compound & space group & system & functional & remark & result \\
\hline
Bi$_{2}$Pt$_{2}$O$_{7}$ pyrochlore & - & - & r2SCANh & - & clamped-ion dielectric permittivity ε(∞) 7.64; frequency of the softest optical mode at the Brillouin-zone center -25 1/cm; wavenumber of the highest vibrational mode at the Brillouin zone center with TO–LO splitting 682 1/cm \\
MgAlCrS4 & Pnma & - & HSE & - & IR intensity of the strongest mode (HSE06) 435 km/mol per formula unit; summed intensity of all IR-active modes per unit volume with the HSE06 hybrid functional 22.62 km/mol per Å³; fraction of the total IR intensity in the strongest line (HSE06) 14 %; highest Γ-point phonon frequency without LO–TO splitting (HSE06) 498 1/cm \\
scheelite SrWO$_{4}$ & I4$_{1}$/a & - & r²SCAN & - & mean atomic volume 14.7 A^3/atom \\
BiInO$_{3}$ & Pna2$_{1}$ & - & HSE06, of the electrons alone, at long wavelengths & - & birefringence 0.104; index of refraction (n) 2.247 \\
CsTlTe$_{5}$(110) & Cmcm & - & r2SCAN+rVV10 & - & surface energy per unit area 0.24 J/m2 \\
RbHg$_{3}$Br$_{7}$ & C2/m & - & r2SCAN+rVV10 & - & B$_{0}$ 14 GPa \\
LaPd$_{6}$Sn$_{4}$ & P$\bar{6}$m2 & - & the RPA on formation and cohesion (on r2SCAN's orbitals) & from white Sn & random-phase-approximation (RPA) formation energy -0.74 eV per atom \\
TbNi2Ir3 & P6/mmm & (30-31) surface, no spin & r²SCAN & - & electron work function 4.46 eV \\
CdI2-type SnSe$_{2}$ & - & temperature: 900, bands: hse06, doping: 19 & r2SCAN's bands fitted to HSE06's (with spin-orbit coupling) & - & band gap (+) or band overlap (−) of the band structure used, in HSE06 with SOC 1.07 eV \\
HgZn$_{3}$O$_{4}$ & Pmn2$_{1}$ & - & r2SCANh & - & mean atomic volume 13.0 A^3/atom \\
LuPtGe & Pnma & - & r²SCAN & - & shear modulus μ 59 GPa; elastic modulus 156 GPa \\
Nb3WSe8 & Pm & - & GGA-PBEsol & - & logarithmic average phonon frequency ω$_{log}$ 11.7 meV; London magnetic penetration depth of the defect-free crystal 133 nm; superconducting coherence length in the clean limit 9 nm; spread of SC gap Δ(k) over the FS 120 %; λ × mean-squared phonon energy 310 meV² \\